| compound | space group | case | theory | remark | result |
|---|---|---|---|---|---|
| an isolated pair of neutral B and Te atoms | - | lowest electronic state found, classical scattering by the repulsive part of the potential, by centre-of-mass energy | scalar-relativistic CCSD(T) | not checked against measurements | diffusion cross-section Q⁽¹⁾ at E = 100 eV 2.81 Å²; diffusion cross-section Q⁽¹⁾ at E = 300 eV 1.54 Å²; diffusion cross-section Q⁽¹⁾ at E = 1000 eV 0.709 Å²; diffusion cross-section Q⁽¹⁾ at E = 3000 eV 0.298 Å² |
| interstitial O in amorphous In-Ga oxide (In:Ga = 1:2) | - | at a site where it rests at charge 0 as a peroxide ion, with O bonded to Ga at 1.95 Å, In at 2.20 Å, and O bonded to Ga at 2.02 Å, In at 2.17 Å, Fermi level at the conduction band minimum, against ½O2 | HISS | a learned potential made the glass; not checked against measurements, and a related check on crystals missed; a single hole may be bound too weakly; one site in one model | formation energy at charge -1 -0.81 eV |
| Si dangling bond back-bonded to one Ge, one O and one Si near the interface of HfO2/SiO2 on Si0.5Ge0.5(001) pseudomorphically strained to Si | - | 0.4 Å into the Si0.5Ge0.5 from interface 4, the lower (001) face of Si0.5Ge0.5 against SiO2, Fermi level at the VBM of Si0.5Ge0.5, against H2 molecules | r2SCAN meta-GGA | one site in one model; not checked against measurements | defect formation energy with the hydrogen-passivated site as the starting structure, charge +1 1.71 eV; defect formation energy with the hydrogen-passivated site as the starting structure, charge 0 1.32 eV; defect formation energy with the hydrogen-passivated site as the starting structure, charge -1 1.62 eV |
| fragmentation of gaseous Y(SH)2 into Y(SH) and SH⁻ upon electron capture | - | - | ωB97M-V//ωB97X-D3(BJ) | not checked against measurements | thermochemical reaction threshold ΔE(0 K) 1.26 eV |
| 4H-SiC | P63mc | Fe on Si's site, on the 2b site with 4 C neighbours at a mean 1.89 Å | HSE06 hybrid DFT | this method missed its lab check on levels | ZPL energy for electron capture by the 0 charge state 2.19 eV; lattice relaxation energy for electron capture by the 0 charge state 0.28 eV; average phonon energy ⟨ħω⟩ for electron trapping at a defect of charge 0 88 meV; Huang–Rhys factor (lower bound) for electron capture in the 0 charge state 3.2; classical nonradiative multiphonon (NMP) barrier for electron capture in charge state 0 3.22 eV; PL band maximum ħω_max for radiative capture of a CBM electron in charge state 0 1.91 eV |
| HfCl4 adsorption complex on clean Re(0001) | - | adsorbed as the whole molecule, 0.95 per square nanometre | r2SCAN+rVV10 | - | net Bader charge of the adsorbate -0.59 e; work function shift upon adsorption -0.47 eV |
| substitutional nitrogen impurity (N_O) in amorphous Ga2O3 | - | at an O site with original Ga–O bond lengths of 1.86, 1.86 and 1.91 Å | HSE06 hybrid DFT | a learned potential made the glass; not checked against measurements, and a related check on crystals missed; a single hole may be bound too weakly; one site in one model; includes a lasting rearrangement of the glass | charge-state transition level (0/+) under the CBM 0.54 eV; charge-state transition level (0/+) referenced to the VBM 3.13 eV |
| cyclo[CH2CH2CH2CH2CH2](ads) on Mo(110) | - | - | rev-vdW-DF2 | - | ΔZPVE on adsorption -0.06 eV; net Bader charge of the adsorbate -0.07 e; ΔWF on adsorption, 1.12 nm² per adsorbate -0.63 eV; maximum harmonic vibrational wavenumber of the adsorbate 2998 cm^-1 |
| freestanding (101)-oriented HfO2 thin film 4 cation layers thick, cut from the ferroelectric orthorhombic Pca2_1 phase | - | polar axis [001], no adsorbates | PBEsol on r2SCAN+rVV10 geometries | not checked against measurements | energy of the parent bulk crystal relative to the bulk monoclinic (P21/c) phase 60.0 meV per cation; E_vac(P+ face) − E_vac(P− face) -1.05 eV |
| w-Al0.67Sc0.33N:(Hf,C) with Hf substituting 2.08% of cations and C substituting 2.08% of anions | - | stress-free, Al31Sc16HfCN47 SQS supercell, one configuration | HSE06 hybrid DFT | the same calculation in r2SCAN+rVV10 missed its lab check | thickness-mode electromechanical coupling coefficient kt² 24.6 % |
| amorphous InGaZnO4 surface with an OH density of 6.9 nm⁻² | - | reaction MoO2Cl2 → MoO2Cl* + Cl*, 1.16 nm² surface unit cell, gas-phase pressure of 10 Pa | transition-state theory on HSE06-D3(BJ)//r2SCAN+rVV10 | r2SCAN+rVV10 missed its lab check on sticking probabilities; no saddle was found; one patch of a glass that a learned potential made; the adsorbed molecule has a nearly broken bond; the product can fall back, so it assumes a further step that takes 1 s; the slab has a lower form | log10(net TOF / s⁻¹) at 150 °C, without competing reactions 4.3; log10(net TOF / s⁻¹) at 250 °C, without competing reactions 4.2; log10(net TOF / s⁻¹) at 350 °C, without competing reactions 4.0; log10(net TOF / s⁻¹) at 450 °C, without competing reactions 2.1 |
| wurtzite GaN with Sc on 33.3% of the cation sites | - | (0001) film at +3% biaxial strain, one quasi-random Ga32Sc16N48 cell | r2SCAN+rVV10 | - | volumetric mass density 5.003 g/cm^3; effective polar-mode frequency perpendicular to the c-axis 507 cm^-1; effective polar phonon frequency (∥ c) 409 cm^-1 |
| neutral He atom interacting with a neutral Kr atom in vacuum | - | lowest state found, impact parameter b = 0, vs. E_cm | scalar-relativistic MP2 | the same calculation in r2SCAN missed its lab check on noble gases' repulsion below 80 eV | closest-approach distance at 3000 eV 0.1377 angstrom |
| orthorhombic WP | - | geometry optimized at the r²SCAN level, axis convention b < a < c | r2SCAN + Boltzmann transport with a constant mean free path | this method missed its lab check; so anisotropic that a polycrystal's value can lie far from the mean | low-field Hall coefficient R_0 for H ∥ a at T = 295 K -2.84 ×10⁻¹⁰ m³/C; low-field Hall coefficient R_0 for H ∥ b at T = 295 K -6.69 ×10⁻¹⁰ m³/C; R_H (ordinary, B → 0, B ∥ c, T = 295 K, negative if electron-like) 2.98 ×10⁻¹⁰ m³/C; ordinary ⟨R_H⟩ (295 K, B → 0, orientation average) -2.19 ×10⁻¹⁰ m³/C |
| the aqueous cleavage of the Si-N bond of Si(CH3)2(NH2)-NHSiH3 (a cluster model of SiCN) by HF with H3O⁺ | - | 3 further explicit waters, etchant at 1 mol/L, its parts already together, associative path | r2SCAN-D4/SMD//B3LYP-D4 | this method missed its lab check | reactant-complex free energy at 25 °C, referenced to the free reactants -38.8 kJ mol⁻¹; Gibbs free energy of the first transition state (Si-F bond formation and H transfer) relative to the separated reactants at 25 °C -14.9 kJ mol⁻¹; relative Gibbs energy of intermediate 1 (adduct, 25 °C, separated reactants = 0) -42.8 kJ mol⁻¹; ΔG(IM2) relative to isolated reactants (adduct, T = 25 °C) -69.2 kJ mol⁻¹; ΔG(separated reactants → Si-N cleavage TS3) at 25 °C -47.7 kJ mol⁻¹; free energy of the product complex with respect to the isolated reactants at 25 °C -95.2 kJ mol⁻¹ |
| CH3CH2CH2CH2(a) → CH3CH2CH2CH(a) + H(a) on the Si-terminated (111) face of CoSi2 | - | - | r2SCAN+rVV10//rev-vdW-DF2 | not checked against measurements | Δ_rE for separately adsorbed species 0.12 eV |
| gas-phase ion-pair dissociation e⁻ + SiHClI → SiHI⁺ + Cl⁻ + e⁻ | - | - | CCSD(T)//ωB97X-D3(BJ) | not checked against measurements | thermochemical reaction threshold ΔE(0 K) 8.50 eV |
| amorphous gallium-zinc oxide (5:1 Ga:Zn) | - | O atom (bonded to 2 Ga and 1 Zn; 3.52 Å from the defect) at an O vacancy (charge +2; the missing O was bonded to 2 Ga and 1 Zn; nearest metals Ga at 2.0 Å, Zn at 2.4 Å, Ga at 2.9 Å, Ga at 3.0 Å and Ga at 3.1 Å) | r2SCAN meta-GGA | such values missed their lab check; a learned potential made the glass; includes a lasting rearrangement of the glass | ¹⁷O quadrupolar coupling constant C_Q 5.35 MHz; asymmetry parameter of the nuclear quadrupole interaction 0.39 |
| amorphous indium-gallium oxide (1:1 In:Ga) | - | Ga atom (bonded to 4 O at 1.84 to 1.89 Å) (the lower in coupling of 2 such), quenched structure 4, no defects | HSE06 on r2SCAN geometries | such values missed their lab check; a learned potential made the glass | ⁷¹Ga C_Q -20.0 MHz |
| the reaction cyclo[CH2CH2CHCHCH2CHCHCH]* + O* → cyclo[CCH2CH2CHCHCH2CHCH]* + OH* on Rh(211) | - | - | harmonic transition-state theory on RPBE//rev-vdW-DF2 | - | base-10 logarithm of the per-site forward rate constant in s⁻¹ at 200 °C and unit coverages -0.1; base-10 logarithm of the per-site forward rate constant in s⁻¹ at 300 °C and unit coverages 2.2; base-10 logarithm of the per-site forward rate constant in s⁻¹ at 400 °C and unit coverages 3.8; log10(k_rev/s⁻¹) at 300 °C, per site at unit coverages -1.0 |
| low quartz (SiO2) | - | Ga_Si defect | r2SCAN with HSE06 band edges + a polaron self-interaction correction | the host's gap may be too narrow; this method missed its lab check | charge-state transition level (-/0) referenced to the VBM 2.59 eV; charge-state transition level (-/0) under the CBM 5.21 eV |
| Re solute atom at the [1-10]-axis Σ3 symmetric tilt CSL boundary on the (112) plane of bcc W | - | 1 solute atom per 0.74 nm² | GGA-PBEsol | the same calculation in r2SCAN missed its lab check | energy change on moving the solute from a substitutional site in bulk W to the most stable segregation site -0.25 eV |
| Σ35 (513)[11-2] symmetric tilt grain boundary in L12 Al3Sc | - | - | r2SCAN meta-GGA | - | shortest aluminum-aluminum distance 2.59 angstrom; minimum Al-Sc distance 2.73 angstrom; shortest scandium-scandium distance 2.87 angstrom |
| (0001) surface of β-Si3N4 with NH2 and NH coverages of 6.0 and 6.0 nm⁻² | - | surface N atom (bonded to 2 H and Si, and to Mg of the adsorbate; donating an H bond to N; 0.1 Å above the adsorbate-free surface's top heavy atom) beside intact adsorbed MgCp2, 0.67 nm⁻² coverage | r2SCAN ΔSCF on r2SCAN+rVV10 geometries | its lab check passed, but had no case like this; partly dissociated, with a bond stretched by over 18% | E_B(N 1s) (adsorbate-free surface E_vac = 0, calibrated to one experimental line) 402.47 eV; E_B(N 1s) − E_B(substrate N 1s) 2.05 eV; ΔBE_initial(N 1s) vs. substrate peak 1.42 eV; N 1s XPS shift due to final-state effects, measured from the substrate's own peak 0.63 eV |
| amorphous phase of Si2N2O | - | one Ar atom | r2SCAN on r2SCAN+rVV10 geometries | not checked against measurements; a learned potential made the glass | median permeation activation energy E_P (5 cells, maximum along the most favorable pathway through the glass, measured from the free gas) 5.13 eV |
| the Σ15 (5-12)[11-2] symmetric tilt grain boundary in CsCl-type NiAl | - | - | r2SCAN meta-GGA | - | r_void,max (void center to nearest nucleus) 2.07 angstrom |
| gas-phase dissociation AsHEt → AsEt + H | - | - | CCSD(T)//ωB97X-D3(BJ) | not checked against measurements | 0 K bond dissociation energy 2.88 eV |
| PtMg3 | P63/mmc | r²SCAN geometry | LAK + Boltzmann transport with a constant mean free path | not checked against measurements | transverse orbital magnetoresistance Δρ/ρ at Bλ = 100 T nm (averaged over three axes) 1.7 %; transverse orbital magnetoresistance Δρ/ρ at Bλ = 1000 T nm (averaged over three axes) 36 %; longitudinal orbital MR ratio [ρ(B) − ρ(0)]/ρ(0) at Bℓ = 100 T nm, three-axis mean 0.79 %; longitudinal orbital MR ratio [ρ(B) − ρ(0)]/ρ(0) at Bℓ = 1000 T nm, three-axis mean 15 % |
| wz-GaN:Ca,Ge with 25% Ca and 25% Ge as percentages of all cation sites | - | stress-free, Ga24Ca12Ge12N48 SQS supercell, one configuration | r2SCAN+rVV10 | - | volumetric mass density 5.072 g/cm^3; effective polar-mode frequency perpendicular to the c-axis 459 cm^-1; effective polar phonon frequency (∥ c) 456 cm^-1 |
| NbInS2 | P-6m2 | r²SCAN geometry | r2SCAN meta-GGA | - | areal ballistic conductance for transport normal to the (0001) plane 0.210 ×10¹⁵ S/m²; areal ballistic conductance for transport normal to the (10-10) plane 0.310 ×10¹⁵ S/m²; areal ballistic conductance for transport normal to the (11-20) plane 0.304 ×10¹⁵ S/m²; areal ballistic conductance for transport normal to the (10-11) plane 0.312 ×10¹⁵ S/m² |
| theta-Al2O3 | - | V_O defect, ground-state structure at each charge state q | r2SCAN meta-GGA | not checked against measurements | min eig(P_ij), elastic dipole tensor, q = +2, E_F − E_VBM = 0 (positive for expansion) -1.1 eV; second-largest principal value of the elastic dipole tensor P_ij at q = +2 with the Fermi level at the valence band edge (positive sign for expansion) -0.1 eV; highest elastic dipole principal value for the defect with charge +2, Fermi level at the top of the valence band (expansion positive) 10.9 eV |
| Al(CH3)Br2 adsorbed on Al-terminated Al3Ti(110) | - | - | detailed balance with unit sticking on r2SCAN+rVV10//rev-vdW-DF2 | the same calculation in rev-vdW-DF2 missed its lab check on binding energies | log10 of the desorption rate constant in s⁻¹ at 200 °C -3.1; log10 of the desorption rate constant in s⁻¹ at 300 °C 0.4; log10 of the desorption rate constant in s⁻¹ at 400 °C 2.8 |